Computed values

Ta4WC5 in Immm, (010) surface, 4.4 Å film; GGA-PBE (remark: doubtful: it includes the strain energy of another functional's geometry); surface energy: 1.65 J/m²
TaNbSi in P3m1, No. 156; MACE-MPA-0 (machine-learned potential); bulk modulus: 149 GPa
MnFePdSi, film with its surfaces parallel to the (110) planes, about 8 Å thick, with chromium in place of the outermost iron; GGA-PBEsol; magnetic moment: 1.53 μB per atom
Ge2STe in Pm, Bi substituting for Te, under -1% of biaxial strain in the (001) plane (on the ordered crystal's own axes), 1 in 8; r²SCAN; theoretical gap between filled and empty levels: 0.000 eV
gallium telluride (GaTe), neutral Te_Ga defect in a sheet, 36-site supercell; GGA-PBE; work function: 4.48 eV
GeSi₂N₄ in P2₁/m, No. 11, Bi_Si defect (site 2 of 2), 1 out of 8; GGA-PBEsol; lattice constant a: 7.945 Å; lattice constant b: 3.042 Å; lattice constant c: 7.888 Å; mean distance from the doped site to its 4 nearest neighbours: 2.108 Å; change in volume per atom: 5.391 %
Cs7KF8 in Fm-3m; B3LYP; theoretical band gap: 7.51 eV
BaPdF₄ in I4/mcm, No. 140, neutral V_Ba defect, 24-site supercell; GGA-PBEsol; net spin moment of the cell: 2 μB; largest spin moment on one atom: 0.389 μB
geikielite (MgTiO3) in R-3, (11-20) surface, 10.1 Å film; GGA-PBE; electron affinity: 3.89 eV
Ba₂SrZr₂SnO₉ in Cmmm, No. 65; GGA-PBEsol; electron effective mass: 0.72 electron masses
PtCoO2 in R-3m, (11-20) surface, 8.4 Å film; GGA-PBE; density of states within about 0.2 eV of the Fermi level: 0.507 states/eV per atom
r-boron nitride in R3m, No. 160, two-dimensional crystal, 3-layer; DFT-LDA (remark: doubtful); ionization energy: 5.85 eV